First-principles data

Within rev-vdW-DF2, NH₃* + F* → NH₂* + HF* over Mo(110) at an F precoverage of 10.7 per nm² (A = 1.12 nm²) (remark: this method missed its lab check on clean surfaces' barriers; the layer has a lower arrangement that the search missed; the layer rearranges into a higher form than its reference, and a lower one may exist) is found to have a transition-state energy relative to that on the clean surface, both referenced to the gas phase of 0.20 eV.